DFT results

MnOTe (Imm2), +2% biaxial strain parallel to (001); DFT-PBEsol; net spin moment 0.00 Bohr magnetons per atom
Mn3CdTe4 (P-3m1), (10-10)-layered antiferromagnetic order; DFT-PBE; net spin moment 0.00 Bohr magnetons per atom
spinel V3O4, +2.4% biaxial strain parallel to (001), zero out-of-plane strain; MS2; net spin moment 1.00 Bohr magnetons per atom
Na4FeO3 (Cc), spins ferromagnetic; WC; net spin moment 0.50 Bohr magnetons per atom